Computed values

compound  case  method  remark  result
a bilayer of ZrSSe (Se-Zr-S from the bottom) on ZrS2 in AbC BcA stacking  sites lettered from the bottom, anions in capitals, strained to a common lattice  rev-vdW-DF2 with spin-orbit coupling  not checked against measurements  vacuum-aligned VBM at Γ (upper-side vacuum) -5.811 eV; fraction of the VBM probability density in layer 1 from the bottom 0.00 %; fraction of the VBM probability density in layer 2 from the bottom 100 %; CB edge position (M point) vs. top vacuum level -5.481 eV; contribution of layer 1 from the bottom to the conduction band minimum 57 %; contribution of layer 2 from the bottom to the conduction band minimum 42 %
a bilayer of GaSe-type Ga2SSe (Se-Ga-Ga-S from the bottom) on ZrS2 in AbC BaaB stacking  sites lettered from the bottom, anions in capitals, strained to a common lattice  rev-vdW-DF2  not checked against measurements  valence-band maximum (VBM) vs. vacuum above the slab -6.271 eV; E_CBM − E_vac (top side) -5.721 eV
BP on WSSe (Se-W-S from the bottom) in AbA Ba stacking  sites labeled bottom to top, uppercase for anions and lowercase for cations, strained to the same lattice parameter  optB86b-vdW  not checked against measurements  valence-band maximum (VBM) vs. vacuum above the slab -5.325 eV; E_CBM − E_vac (top side) -4.347 eV
a bilayer of PtSSe (S-Pt-Se from the bottom) on PtSe2 in AbC BcA stacking  sites lettered from the bottom, anions in capitals, strained to a common lattice  rev-vdW-DF2 with spin-orbit coupling  not checked against measurements  VBM relative to the vacuum level above (at 0.24 of the way from Γ to K) -5.018 eV; fraction of the VBM probability density in layer 1 from the bottom 75 %; fraction of the VBM probability density in layer 2 from the bottom 25 %; CB minimum w.r.t. the vacuum above the top surface (k at 0.50 of Γ→M) -4.460 eV; contribution of layer 1 from the bottom to the conduction band minimum 23 %; contribution of layer 2 from the bottom to the conduction band minimum 77 %
AbC AbC-stacked PtSSe/SnS2 heterobilayer with PtSSe on top, ordered S-Pt-Se from the bottom  sites labeled bottom to top, uppercase for anions and lowercase for cations, strained to the same lattice parameter  rev-vdW-DF2  not checked against measurements  valence-band maximum (VBM) vs. vacuum above the slab -5.521 eV; E_CBM − E_vac (top side) -4.836 eV
α-In2Se3-type monolayer AlInSe3 (Se-Al-Se-In-Se, bottom to top)  relaxed from a polar start, tetrahedral metal below and octahedral metal above  HSE06 on r2SCAN+rVV10 geometries  not checked against measurements; another form is lower than the polar one  VBM with respect to the top-side vacuum level (at 0.12 of the way from Γ to M) -6.775 eV; vacuum-aligned CBM at the Gamma point (top-side vacuum reference) -4.959 eV
an antiparallel bilayer of MgCl2 on GaS in AbbA BaC stacking  sites lettered from the bottom, anions in capitals, strained to a common lattice  HSE06 on r2SCAN+rVV10 geometries  not checked against measurements  VBM relative to the vacuum level above (at 0.25 of the way from Γ to K) -6.688 eV; fraction of the VBM probability density in layer 1 from the bottom 98 %; fraction of the VBM probability density in layer 2 from the bottom 2 %; CB edge position (M point) vs. top vacuum level -3.479 eV; contribution of layer 1 from the bottom to the conduction band minimum 99 %; contribution of layer 2 from the bottom to the conduction band minimum 1 %
GaSe-like AlTe monolayer supported on a polar α-In2Se3-like In2S3 monolayer  1×1 AlTe cells on 1×1 polar-layer cells, polar layer strained, dipole toward the GaSe-type overlayer on its fourfold side  rev-vdW-DF2 with spin-orbit coupling  not checked against measurements  VBM relative to the vacuum level above (at 0.23 of the way from Γ to K) -5.380 eV; fraction of the VBM probability density in layer 1 from the bottom 17 %; fraction of the VBM probability density in layer 2 from the bottom 83 %; vacuum-aligned CBM at the Gamma point (top-side vacuum reference) -4.634 eV; contribution of layer 1 from the bottom to the conduction band minimum 75 %; contribution of layer 2 from the bottom to the conduction band minimum 25 %